{"compound": "methylated amorphous SiO2 (a model of SiOCH), with 2.8 Si-CH3 and 1.4 OH per nm²", "system": "reaction [C9H17N2]* + Ru(tmm)(CO)3 → [C9H17N2]Ru(tmm)(CO)2* + CO (Ru(tmm)(CO)3 = tricarbonyl(trimethylenemethane)ruthenium) at a full inhibitor layer of 1,3-diisopropylimidazol-2-ylidene (bound by IiPr + H* → C9H17N2*; 0.7 per nm²), 1.45 nm² cell, gas at 10 Pa", "method": "transition-state theory on ωB97M-V//r2SCAN+rVV10", "remark": "not checked against measurements; a higher saddle may lie on the way; an upper limit; from a constrained structure, not a true saddle; one patch of a glass that a learned potential made; the slab may have a lower form; with estimated vibrations", "Arrhenius activation energy at 250 °C, relative to the adsorbed state [eV]": 2.47, "common logarithm of the forward reaction rate coefficient (per second, from the adsorbed state) at 250 °C": -10.7, "log10 of the reaction probability per surface collision at 250 °C": -23.5}
{"compound": "bare TiN(100) surface", "system": "inhibitor layer of p-toluidine (bound by toluidine → C7H8N* + ½ H2), surface cell area 1.78 nm²", "method": "rev-vdW-DF2//r2SCAN+rVV10", "remark": "r2SCAN+rVV10 missed its lab check on layers' densities and losses", "areal density at saturation (limit: no sites left, or further molecules bound more than 0.8 eV less strongly than the first) [molecules per nm²]": 4.5}
{"compound": "surface-hydroxylated (-111)-oriented monoclinic HfO₂ carrying 2.3 terminally bound and 2.3 bridged OH per nm²", "system": "MoO2Cl2 adsorbed on a full inhibitor layer of aniline (bound by aniline + OH* → C6H6N* + H2O; 4.6 per nm²), surface cell area 1.31 nm²", "method": "r2SCAN+rVV10", "shortest Mo–H distance between the molecule and an inhibitor (Mo in the molecule, H in the inhibitor) [Å]": 3.12, "height of the precursor's Mo relative to the undisturbed layer's topmost non-H atom [Å]": 2.9, "Bader charge of the adsorbate [e]": -0.03}
{"compound": "clean (110) surface of molybdenum", "system": "reaction MoO2Cl2 → MoO2Cl* + Cl* at a full inhibitor layer of pinacolborane (bound by HBpin → BC6H12O2* + ½ H2; 2.6 per nm²), in-plane cell area 1.54 nm², pressure of the gas 10 Pa", "method": "transition-state theory on r2SCAN+rVV10", "remark": "not checked against measurements; from a constrained structure, not a true saddle; other bonds change too; the adsorbed precursor is ionized, so this holds only at about one per cell; the top may be a constrained point on the way into the layer; with estimated vibrations", "log10 of the site-normalized net reaction rate in s⁻¹ at 250 °C, with competing channels neglected": -2.5, "log10 of the site-normalized net reaction rate in s⁻¹ at 400 °C, with competing channels neglected": -2.0, "log10 of the site-normalized net reaction rate in s⁻¹ at 550 °C, with competing channels neglected": -1.7}
{"compound": "clean (110) surface of copper", "system": "reaction MoO2Cl2 → MoO2Cl* + Cl* at a full inhibitor layer of aniline (bound by aniline → C6H6N* + ½ H2; 3.7 per nm²), less one molecule per cell,, in-plane cell area 1.08 nm², pressure of the gas 10 Pa", "method": "transition-state theory on optB88-vdW//r2SCAN+rVV10", "remark": "not checked against measurements; an upper limit; with estimated vibrations", "log10 of the reaction probability per surface collision at 400 °C": -0.1}
{"compound": "amorphous Al₂O₃ film surface with an areal OH density of 7.2/nm²", "system": "reaction C10H23Si* + H2 → C10H24Si + H* at a full inhibitor layer of (dimethylamino)dimethyl(octyl)silane (bound by SiMe2(nOct)(NMe2) + H* → SiC10H23* + C2H7N; 2.7 per nm²), surface cell area 1.11 nm²", "method": "r2SCAN+rVV10", "remark": "this method missed its lab check on layers' densities and losses; a lower path may exist; crowded by its periodic images; one patch of a glass that a learned potential made; the slab has a lower form", "transition-state energy relative to the separated reactants [eV]": 2.25}
{"compound": "clean (0001) surface of ruthenium", "system": "HfI4 adsorbed on a full inhibitor layer of bis(dimethylamino)dimethylsilane (bound by SiMe2(NMe2)2 → SiC6H17N2* + ½ H2; 1.9 per nm²), less one molecule per cell,, surface cell area 1.57 nm²", "method": "rev-vdW-DF2//r2SCAN+rVV10", "remark": "not checked against measurements", "molecular adsorption energy (negative if bound) [eV]": -3.76}
{"compound": "clean (110) surface of tungsten", "system": "reaction MoCl5 → MoCl4* + Cl* at a full inhibitor layer of octylphosphonic acid (bound by OctPO3H2 → PC8H18O3* + ½ H2; 5.4 per nm²), less one molecule per cell,, surface cell area 1.48 nm²", "method": "rev-vdW-DF2//r2SCAN+rVV10", "remark": "not checked against measurements; an inhibitor lifts off the surface, over an unknown barrier; from a constrained structure, not a true saddle; includes a rearrangement of the surface; other bonds change too; the inhibitors move aside, over an unknown barrier; the reference layer relaxed to a lower form; the top may be a constrained point on the way into the layer; the top may be too high", "transition-state energy relative to the separated reactants [eV]": -0.04, "transition-state energy difference between the inhibited and uninhibited surfaces (inhibited − uninhibited, each at its best site) [eV]": 6.10}
{"compound": "bare Co(0001)", "system": "bis(cyclopentadienyl)dimethylhafnium adsorbed, 0.84 nm² cell", "method": "r2SCAN+rVV10", "molecular adsorption energy (negative if bound) [eV]": -1.33}
{"compound": "β-phase Si₃N₄(0001) covered by 6.0 OH and 6.0 NH per nm²", "system": "reaction Ru(C6H6)(chd) → Ru(C6H6)* + chd (Ru(C6H6)(chd) = (benzene)(1,3-cyclohexadiene)ruthenium), in-plane cell area 1.50 nm², pressure of the gas 10 Pa", "method": "transition-state theory on rev-vdW-DF2//r2SCAN+rVV10", "remark": "this method missed its lab check on sticking probabilities; a higher saddle may lie on the way; a lower path may exist; a structure isn't fully relaxed; the saddle covers only part of the step; the saddle may be that of another motion; the slab has a lower form; with estimated vibrations", "log10 of the site-normalized net reaction rate in s⁻¹ at 150 °C, with competing channels neglected": -38.3, "log10 of the site-normalized net reaction rate in s⁻¹ at 250 °C, with competing channels neglected": -31.3, "log10 of the site-normalized net reaction rate in s⁻¹ at 350 °C, with competing channels neglected": -26.5, "log10 of the site-normalized net reaction rate in s⁻¹ at 450 °C, with competing channels neglected": -23.1}
{"compound": "hydroxylated w-ZnO(0001) with 5.6 bridging OH nm⁻²", "system": "reaction O-H* + Hf(NMe2)4 → O-Hf(NMe2)3* + HNMe2 (Hf(NMe2)4 = tetrakis(dimethylamido)hafnium) at a full inhibitor layer of (dimethylamino)trimethylsilane (bound by SiMe3(NMe2) + H* → SiC3H9* + C2H7N; 2.8 per nm²), surface cell area 1.44 nm²", "method": "r2SCAN+rVV10", "remark": "not checked against measurements; the polar slab has an unscreened field", "transition-state energy relative to the separated reactants [eV]": 2.29, "transition-state energy relative to the adsorbed state [eV]": 2.85, "transition-state energy difference between the inhibited and uninhibited surfaces (inhibited − uninhibited, each at its best site) [eV]": 5.31, "energy change of reaction from isolated reactants to adsorbed products [eV]": 1.50, "overall energy change of reaction from isolated reactants to isolated products [eV]": 0.86}
{"compound": "hydroxylated monoclinic ZrO2(-111), with 4.5 bridging OH per nm²", "system": "tetrakis(dimethylamido)hafnium adsorbed on a full inhibitor layer of acetic acid (bound by AcOH + OH* → C2H3O2* + H2O; 4.5 per nm²), 1.33 nm² cell", "method": "HSE06-D3(BJ)//r2SCAN+rVV10", "remark": "not checked against measurements", "molecular adsorption energy (negative if bound) [eV]": -0.91}
{"compound": "native oxide of Co metal (wurtzite CoO(0001) model, 5.7 bridging OH groups per nm²)", "system": "reaction Ru(tmm)(CO)3 → C7H5O3Ru* + H* (by C-H scission, and then H2O leaves to the gas; Ru(tmm)(CO)3 = tricarbonyl(trimethylenemethane)ruthenium) at a full inhibitor layer of butylphosphonic acid (bound by BuPO3H2 → PC4H10O3* + H*; 2.8 per nm²), less one molecule per cell,, surface cell area 1.40 nm²", "method": "HSE06-D3(BJ)//r2SCAN+rVV10", "remark": "not checked against measurements", "energy change of reaction from isolated reactants to adsorbed products [eV]": 0.08, "overall energy change of reaction from isolated reactants to isolated products [eV]": 0.73}
{"compound": "CoSi₂(111) (bare, Si-Co-Si termination)", "system": "reaction [C4H9S]* + HfCl4 → Cl* + [C4H9S]HfCl3 at a full inhibitor layer of butanethiol (bound by BuSH → C4H9S* + H*; 3.6 per nm²), less one molecule per cell,, surface cell area 1.10 nm²", "method": "r2SCAN+rVV10", "dTS(Hf–S), reacting atoms [Å]": 2.93, "dTS(Hf–Cl), reacting atoms [Å]": 3.41, "dTS(Cl–Co), reacting atoms [Å]": 3.44}
{"compound": "disordered RuO2 layer on Ru(0001), with 3.8 OH per nm² (a model of ruthenium's native oxide)", "system": "reaction O-H* + HfCp(OMe)3 → O-Hf(OMe)3* + CpH (HfCp(OMe)3 = (cyclopentadienyl)trimethoxohafnium), 1.57 nm² cell", "method": "rev-vdW-DF2//r2SCAN+rVV10", "remark": "not checked against measurements; its electronic state is in doubt; one patch of a glass that a learned potential made", "energy change of reaction from isolated reactants to adsorbed products [eV]": -0.73, "overall reaction energy, separated reactants to separated products (annealed surface) [eV]": -0.23}
{"compound": "H-passivated Si(110) with a single H bonded to every outermost Si atom", "system": "reaction Si-H* + Hf(NEtMe)4 → Si-Hf(NEtMe)3* + HNEtMe (Hf(NEtMe)4 = tetrakis(ethylmethylamido)hafnium), surface cell area 1.25 nm²", "method": "r2SCAN+rVV10", "remark": "this method missed its lab check on barriers; a higher saddle may lie on the way", "transition-state energy relative to the separated reactants [eV]": 0.00}